Simulation summary

Calculations on Ca2Cu3O5 (Cmmm, orthorhombic) with r²SCAN+U yield an enthalpy of formation of -1.79 eV atom⁻¹.
Calculations on CaAu3HgBi (R3m, rhombohedral) with r2SCAN meta-GGA yield an enthalpy of formation of -0.38 eV atom⁻¹.
With r2SCAN meta-GGA, we obtain for NaYMgF6 (P3, trigonal) an enthalpy of formation of -3.89 eV atom⁻¹.
With r²SCAN+U+rVV10, we obtain for β-titanous chloride (P63/mcm, hexagonal) an enthalpy of formation of -1.87 eV atom⁻¹. In experiments on TiCl3 (phase not stated), the formation enthalpy is -172.3 kcal/mol, or -1.868 eV/atom (298 K, reduction equilibria).
Calculations on CsKHgGe (Pnma, orthorhombic) with r²SCAN+rVV10 yield an enthalpy of formation of -0.25 eV atom⁻¹.
Calculations on TiPd3Pt4 (I4/mmm, tetragonal) with r2SCAN meta-GGA yield an enthalpy of formation of -0.49 eV atom⁻¹.
Calculations on cadmium metatitanate (Pna21, orthorhombic) with r2SCAN meta-GGA yield an enthalpy of formation of -2.52 eV atom⁻¹. Experimentally, CdTiO3 (α) has a formation enthalpy of -294.42 kcal/mol (298 K).
Calculations on NaBi2TaO6 (Pa-3, cubic) with r2SCAN meta-GGA yield an enthalpy of formation of -2.03 eV atom⁻¹.
Calculations on LiLu4MgPt4Bi5 (P3m1, trigonal) with r2SCAN meta-GGA yield an enthalpy of formation of -0.93 eV atom⁻¹.
With r2SCAN meta-GGA, we obtain for TiTa2O6 (P42/mnm, tetragonal) an enthalpy of formation of -3.04 eV atom⁻¹.
With r²SCAN+rVV10, we obtain for ordered Sn0.5Ge0.5S (P21/m, monoclinic) an enthalpy of formation of -0.38 eV atom⁻¹.
Calculations on yttrium tungstate (Pbcn, orthorhombic) with r²SCAN0 yield an enthalpy of formation of -2.78 eV atom⁻¹.